Simulation summary

crystal & symmetry & case & functional & remark & substitutional energy [eV] \\
\hline
Ag6ZnGa & P4/mmm & Cd substituting for Ga, 1 in 4 & r2SCAN & - & -0.27 \\
Ca11Sr & P4/mmm & Ba_Ca defect (site 3 of 5), 1 of 22 replaced & AM05 & doubtful: it includes the strain energy of another functional's geometry & 0.29 \\
rock-salt ScSe & - & B_Se defect, 1 of 16 replaced & PET-OMat-S (machine-learned potential) & - & 1.03 \\
SnIrY & Pnma & Pd_Ir defect, 1 of 8 replaced & r2SCAN & - & -0.20 \\
CoAl11 & P-3m1 & Pt substituting for Co, 1 in 4 & HSE06 & doubtful & -1.74 \\
LaCuHf2N4 & Cmcm & P substituting for N (next to 4 Hf), 1 in 16 & PBEsol & doubtful: two programs disagree under PBEsol & 1.87 \\
Sn2Ni4Ca & I4/mcm & Fe_Ni defect, 1 of 16 replaced & PET-OMat-S (machine-learned potential) & - & 0.71 \\
Ca3Pt4Zn7 & P-1 & Al substituting for Zn (next to 3 Pt and 5 Zn), 1 in 14 & PBEsol & - & -0.55 \\
ZnRh2Sr3 & R-3c & Ca_Sr defect, 1 of 12 replaced & PBEsol & - & -0.07 \\
SnCu3 & P63/mmc & Co_Sn defect, 1 of 6 replaced & r2SCAN & doubtful & 0.86 \\
WHfMn2O8 & Cmmm & S_O defect (next to 2 Mn and 1 W), 1 of 16 replaced & SCAN+rVV10 & not the ground state; doubtful: it includes the strain energy of another functional's geometry & 3.71 \\
Cu4Ag5 & C2/m & Mg_Ag defect (site 2 of 3), 1 of 20 replaced & PET-OMat-S (machine-learned potential) & - & -0.66 \\
Zn3CdS3Se & P3m1 & Mg_Cd defect (next to 4 S), 1 of 8 replaced & r²SCAN+D3(BJ)-ATM & - & -1.81 \\
Al3GaP4 & Pmm2 & Zn_Al defect (site 1 of 2), 1 of 12 replaced & r2SCAN & doubtful & 1.69 \\
L12-ordered CuAu3 & - & Nb_Cu defect, 1 of 8 replaced & HSE06 & - & 1.17 \\
ilmenite-type ZnTiO3 & R-3 & Mo substituting for Ti, 1 in 8 & r2SCAN & - & 4.88 \\